{"compound": "Ga8Te2Se5S", "space_group": "P3m1", "system": "-1% uniaxial strain along [11-20]", "method": "HSE06@PBE", "theoretical E_g^dir [eV]": 0.954}
{"compound": "LiAuCo2O4", "space_group": "#12", "method": "RPBE", "theoretical E_g^dir [eV]": 0.498}